DFT results

Nowotny–Juza lithium zinc nitride (110)/cubic barium stannate (110), fit 2 by r2SCAN+rVV10 -> interface separation energy 1.58 J/m², smallest cross-interface atomic separation 1.78 Å, interfacial dipole -0.389 eV
face-centered cubic lead(111)/monoclinic zinc pyrovanadate (021) by r2SCAN+rVV10 (remark: this method failed a lab check: work of separation) -> interface separation energy 0.510 J/m²
hexagonal tungsten diselenide (0001)/tetragonal InGaP2(112) [zincblende (110)] by r2SCAN+rVV10 -> interface separation energy 0.270 J/m², smallest cross-interface atomic separation 3.42 Å, interfacial dipole -0.118 eV
P-3m1 SrMg2Bi2(0001) on I-42d AgAlSe2(110) by r2SCAN+rVV10 -> interface separation energy 0.725 J/m², smallest cross-interface atomic separation 2.52 Å, interfacial dipole -1.06 eV